Simulation summary

monoclinic BaS2 (C2/c, monoclinic) was studied in diffusion Monte Carlo on cohesion (with LDA's fixed nodes, against r2SCAN+rVV10), where its diffusion Monte Carlo correction to the cohesive energy equals -0.24 eV atom⁻¹.
Within diffusion Monte Carlo on cohesion (with LDA's fixed nodes, against r2SCAN), trigonal Ba3P2S8 (P-3m1, trigonal) is found to have a diffusion Monte Carlo correction to the cohesive energy of -0.10 eV atom⁻¹.
tetragonal Be4Te3Se (I-42m, tetragonal) was studied in diffusion Monte Carlo on cohesion (with LDA's fixed nodes, against r2SCAN), where its diffusion Monte Carlo correction to the cohesive energy equals -0.08 eV atom⁻¹.
Within diffusion Monte Carlo on cohesion (with LDA's fixed nodes, against r2SCAN+rVV10), Ca5P8 (C2/m) is found to have a diffusion Monte Carlo correction to the cohesive energy of -0.35 eV atom⁻¹.
Within diffusion Monte Carlo on cohesion (with LDA's fixed nodes, against r2SCAN+rVV10), rhombohedral KNa2ScI6 (R3, rhombohedral) is found to have a diffusion Monte Carlo correction to the cohesive energy of -0.05 eV atom⁻¹.
Within diffusion Monte Carlo on cohesion (with LDA's fixed nodes, against r2SCAN), chalcopyrite BeSiAs2 (I-42d, tetragonal) is found to have a diffusion Monte Carlo correction to the cohesive energy of -0.09 eV atom⁻¹.
Within diffusion Monte Carlo on cohesion (with LDA's fixed nodes, against r2SCAN), trigonal Ca(SH)2 (P-3m1, trigonal) is found to have a diffusion Monte Carlo correction to the cohesive energy of -0.03 eV atom⁻¹.
Within diffusion Monte Carlo on cohesion (with LDA's fixed nodes, against r2SCAN), LiBaH3 (Pm-3m) is found to have a diffusion Monte Carlo correction to the cohesive energy of 0.02 eV atom⁻¹.
triclinic Si2C2H3Cl5 (P-1, triclinic) was studied in diffusion Monte Carlo on cohesion (with LDA's fixed nodes, against r2SCAN), where its diffusion Monte Carlo correction to the cohesive energy equals 0.05 eV atom⁻¹.
Within diffusion Monte Carlo on cohesion (with LDA's fixed nodes, against r2SCAN), trigonal CaSiTeO6 (P312, trigonal) is found to have a diffusion Monte Carlo correction to the cohesive energy of -0.18 eV atom⁻¹.
rhombohedral Ba2MgB6O12 (R-3, rhombohedral) was studied in diffusion Monte Carlo on cohesion (with LDA's fixed nodes, against r2SCAN), where its diffusion Monte Carlo correction to the cohesive energy equals -0.08 eV atom⁻¹.
Within diffusion Monte Carlo on cohesion (with LDA's fixed nodes, against r2SCAN), tetragonal Mg5SeS4 (I4/mmm, tetragonal) is found to have a diffusion Monte Carlo correction to the cohesive energy of -0.06 eV atom⁻¹.
Within diffusion Monte Carlo on cohesion (with LDA's fixed nodes, against r2SCAN+rVV10), hexagonal Mg3(BO3)F3 (P63/m, hexagonal) is found to have a diffusion Monte Carlo correction to the cohesive energy of -0.16 eV atom⁻¹.
Within diffusion Monte Carlo on cohesion (with LDA's fixed nodes, against r2SCAN), Gd2S3-type Y2O3 is found to have a diffusion Monte Carlo correction to the cohesive energy of 0.08 eV atom⁻¹.
orthorhombic RbKSiO3 (Ama2, orthorhombic) was studied in diffusion Monte Carlo on cohesion (with LDA's fixed nodes, against r2SCAN), where its diffusion Monte Carlo correction to the cohesive energy equals -0.01 eV atom⁻¹.
Within diffusion Monte Carlo on cohesion (with LDA's fixed nodes, against r2SCAN), zircon-type YPO4 is found to have a diffusion Monte Carlo correction to the cohesive energy of 0.09 eV atom⁻¹.
rhombohedral Ca3MgTe4 (R-3m, rhombohedral) was studied in diffusion Monte Carlo on cohesion (with LDA's fixed nodes, against r2SCAN), where its diffusion Monte Carlo correction to the cohesive energy equals 0.04 eV atom⁻¹.
Within diffusion Monte Carlo on cohesion (with LDA's fixed nodes, against r2SCAN+rVV10), rock-salt CaO (Fm-3m, cubic) is found to have a diffusion Monte Carlo correction to the cohesive energy of -0.30 eV atom⁻¹.
Within diffusion Monte Carlo on cohesion (with LDA's fixed nodes, against r2SCAN), rhombohedral K2SrBe2F8 (R-3m, rhombohedral) is found to have a diffusion Monte Carlo correction to the cohesive energy of -0.01 eV atom⁻¹.
Within diffusion Monte Carlo on cohesion (with LDA's fixed nodes, against r2SCAN), tetragonal BeAl2S4 (I-42m, tetragonal) is found to have a diffusion Monte Carlo correction to the cohesive energy of -0.03 eV atom⁻¹.
Within diffusion Monte Carlo on cohesion (with LDA's fixed nodes, against r2SCAN), beta-TeO3 is found to have a diffusion Monte Carlo correction to the cohesive energy of -0.41 eV atom⁻¹.
triclinic LiBeBO3 (P-1, triclinic) was studied in diffusion Monte Carlo on cohesion (with LDA's fixed nodes, against r2SCAN), where its diffusion Monte Carlo correction to the cohesive energy equals -0.06 eV atom⁻¹.
Within diffusion Monte Carlo on cohesion (with LDA's fixed nodes, against r2SCAN+rVV10), MgAl2Se4 (I-4) is found to have a diffusion Monte Carlo correction to the cohesive energy of -0.07 eV atom⁻¹.
Within diffusion Monte Carlo on cohesion (with LDA's fixed nodes, against r2SCAN), tetragonal Ba4SrO5 (I4/m, tetragonal) is found to have a diffusion Monte Carlo correction to the cohesive energy of -0.06 eV atom⁻¹.